First-principles data

Heusler ScCu2In [Fm-3m], (110) surface, 4.5 Å film by DFT (r2SCAN) (remark: doubtful: it includes the strain energy of another functional's geometry) → surface energy σ 1.42 J/m²
Ge5 Si6 Sn1 [P3m1, no. 156], B incorporated on the Si sublattice (B_Si) (site 3 of 6), 1 of 18 replaced by PET-OMat-S (machine-learned potential) → substitutional energy 0.79 eV
C1 Ga2 S1 (11-20) [R3m, no. 160], 3.5 Å thick layer by PBE+D3(BJ) → calculated direct gap Eg,dir 1.812 eV
O2 Si1 [P6₃22, no. 182], neutral native O interstitial (Oᵢ), O-rich environment, 36 atoms per supercell by DFT (LDA) (remark: doubtful: it includes the strain energy of another functional's geometry) → formation enthalpy 3.37 eV
Mg4AsCl5 [P-62m] by DFT (LDA) (remark: doubtful) → reciprocal of the direction-averaged inverse hole effective mass 3.323 m₀
Ga4 In2 P3 Sb3 [Pmm2, no. 25] by WC → electronic density of states near the Fermi level (within about 0.4 eV) 0.045 states/eV per atom
γ-Si₃N₄, B incorporated on the Si sublattice (B_Si) (6-fold site), 1 of 12 replaced by DFT (PBE) (remark: doubtful) → cell spin magnetic moment 1 μB, largest atomic spin magnetic moment 0.288 μB
Cl1 Cu1 F1 H1 [R3m, no. 160], Pb incorporated on the Cu sublattice (Pb_Cu), at a (0001) biaxial strain of -1% (ordered structure's axes), site fraction 1/8 by PBE+D3 (remark: doubtful: the moment doesn't fit the electron count, so bands are partly filled on this k-mesh) → cell spin magnetic moment 0.778 μB, largest atomic spin magnetic moment 0.622 μB
C2 Ge2 Si3 Ta1 [Pm, no. 6], neutral Cu in an interstitial position (Cuᵢ), supercell size: 32 atoms, reference: pure elements by DFT (PBEsol) (remark: doubtful: it includes the strain energy of another functional's geometry) → formation enthalpy 0.01 eV
Hf3 S5 Se3 Zr1 [Cm, no. 8], neutral Zr-on-Hf antisite defect (Zr_Hf) (next to 5 S and 1 Se), simulation box of 24 atoms by PBE+D3(BJ) → calculated widest gap in the density of states around EF 0.378 eV, calculated gap between the highest occupied and lowest unoccupied levels 0.378 eV
Al2 Ga1 N3 [Cm, no. 8], Hg incorporated on the Ga sublattice (Hg_Ga) (site 2 of 2), 1 of 6 replaced by DFT (r2SCAN) → cell spin magnetic moment 1 μB, largest atomic spin magnetic moment 0.181 μB
CuCo2S4 [I41/amd], neutral Cu-on-S antisite, 28-atom cell, from the pure elements by PET-OMat-S (machine-learned potential) → formation enthalpy 2.00 eV
C2 Ta1 V1 [R-3m, no. 166] by PBE+rVV10L → electronic density of states near the Fermi level (within about 0.4 eV) 0.418 states/eV per atom
In1 Mo3 Te3 [P6₃/m, no. 176] by PET-OMAD-S (machine-learned potential) (remark: without LO-TO splitting) → highest-frequency Γ mode without LO–TO splitting 268 cm-1
Al1 As1 Ti1 (010) [Fdd2, no. 43], 4.4 Å thick layer by r2SCAN+rVV10 (remark: doubtful: it includes the strain energy of another functional's geometry) → surface energy σ 1.64 J/m²
Al1 Ru1, (110)-oriented film, thickness ~8 Å, Ta replacing the outermost Al atoms by DFT (PBEsol) → electronic density of states near the Fermi level (within about 0.2 eV) 0.797 states/eV per atom